[r²SCAN] Mg-Ag-Al compound Mg3Ag4Al (No. 166), Zn_Al center, 1 out of 4: lattice constant a = 4.611 Å, unit-cell edge length c = 22.65 Å, mean distance between the dopant and its 8 nearest neighbours = 2.800 Å, relative variation of the volume per atom = -0.119 %
[HSE06] CuPtSb (Cmce), (001) surface, 12.9 Å film (remark: doubtful: it includes the strain energy of another functional's geometry): γ_surf = 1.24 J/m^2
[PET-OMat-S+D3(BJ) (machine-learned potential)] In2NAs (No. 1), V_N^{×} center (site 2 of 3), vs. pure elements, 24 atoms/cell: E_f = 1.14 eV
[MACE-MPA-0 (machine-learned potential)] ScSnO2 (scandium tin oxide) (No. 166), (11-20)-oriented surface, 9.6 Å thick film: γ_surf = 0.96 J/m^2